## tetragonal Ti$_2$Ni$_2$PdPtAl$_2$ (P$\bar{4}$m2, No. 115)
r2SCAN meta-GGA results
Ti 3d projected DOS at the Fermi level (states/eV per Ti atom): 1.33
Ni 3d projected DOS at the Fermi level (states/eV per Ni atom): 0.94
Pd 4d projected DOS at the Fermi level (states/eV per Pd atom): 0.36
Pt 5d projected DOS at the Fermi level (states/eV per Pt atom): 0.38
Al 3p projected DOS at the Fermi level (states/eV per Al atom): 0.37

## tetragonal Hf$_3$TaRu$_2$ (P4/mmm, No. 123)
r2SCAN meta-GGA results
Hf 5d projected DOS at the Fermi level (states/eV per Hf atom): 0.58
Ta 5d projected DOS at the Fermi level (states/eV per Ta atom): 0.98
Ru 4d projected DOS at the Fermi level (states/eV per Ru atom): 0.23

## tetragonal ScTi$_2$Zn$_3$ (P4/mmm, No. 123)
r2SCAN meta-GGA results
Sc 3d projected DOS at the Fermi level (states/eV per Sc atom): 0.66
Ti 3d projected DOS at the Fermi level (states/eV per Ti atom): 0.70
Zn 3d projected DOS at the Fermi level (states/eV per Zn atom): 0.010

## monoclinic Fe$_2$Co$_3$Ir$_2$ (C2/m, No. 12)
r2SCAN meta-GGA results
Fe 3d projected DOS at the Fermi level (states/eV per Fe atom): 0.51
Co 3d projected DOS at the Fermi level (states/eV per Co atom): 0.79
Ir 5d projected DOS at the Fermi level (states/eV per Ir atom): 0.83

## tetragonal ordered Hf$_{0.5}$Ti$_{0.5}$CuGe$_2$ (P4mm, No. 99)
r2SCAN meta-GGA results
Hf 5d projected DOS at the Fermi level (states/eV per Hf atom): 0.74
Ti 3d projected DOS at the Fermi level (states/eV per Ti atom): 1.16
Cu 3d projected DOS at the Fermi level (states/eV per Cu atom): 0.14
Ge 4s projected DOS at the Fermi level (states/eV per Ge atom): 0.020
Ge 4p projected DOS at the Fermi level (states/eV per Ge atom): 0.25

## hexagonal YCo$_2$ (P6/mmm, No. 191)
r2SCAN meta-GGA results
Y 4d projected DOS at the Fermi level (states/eV per Y atom): 0.18
Co 3d projected DOS at the Fermi level (states/eV per Co atom): 0.24

## CeNiSn2 (Cmcm)
r2SCAN meta-GGA results
Ce 5d projected DOS at the Fermi level (states/eV per Ce atom): 0.58
Ce 4f projected DOS at the Fermi level (states/eV per Ce atom): 0.50
Ni 3d projected DOS at the Fermi level (states/eV per Ni atom): 0.49
Sn 5s projected DOS at the Fermi level (states/eV per Sn atom): 0.031
Sn 5p projected DOS at the Fermi level (states/eV per Sn atom): 0.24

## YMgPd4 (F-43m)
r2SCAN meta-GGA results
Y 4d projected DOS at the Fermi level (states/eV per Y atom): 0.32
Pd 4d projected DOS at the Fermi level (states/eV per Pd atom): 0.41